Simulation summary

HSEsol gives Rb2CuSbCl6 in Fm-3m a computed E_gap of 1.57 eV.

GLLB-SC gives Ge3Si3N8 in P31c an effective mass of electrons of 0.38 m_0.

DFT-PBEsol predicts that Ag2NiSn in Pmmn (at 20 GPa) has a near-Fermi-level density of states (DOS, window half-width ≈ 0.2 eV) of 0.359 states/eV per atom.

MACE-MPA-0 (machine-learned potential) predicts that YScAl2O6 in P21/c has an average volume per atom of 11.5 A^3/atom.